Within a collision-limit estimate on PBE0-D3(BJ), the gas-phase reaction BBr3 → BBr2 + Br (remark: not checked against measurements) is found to have a log10 of an upper bound on the high-pressure rate constant in s⁻¹ (200 °C) of -27.5, a log10 of an upper bound on the high-pressure rate constant in s⁻¹ (300 °C) of -19.7 and a log10 of an upper bound on the high-pressure rate constant in s⁻¹ (400 °C) of -14.3.

the gas-phase reaction SiCl3(NHtBu) → SiCl3 + NHtBu was studied in a collision-limit estimate on r2SCAN-D4//PBE0-D3(BJ) (remark: not checked against measurements), where its log10 of an upper bound on the high-pressure rate constant in s⁻¹ (200 °C) equals -24.2, its log10 of an upper bound on the high-pressure rate constant in s⁻¹ (300 °C) equals -16.5 and its log10 of an upper bound on the high-pressure rate constant in s⁻¹ (400 °C) equals -11.0.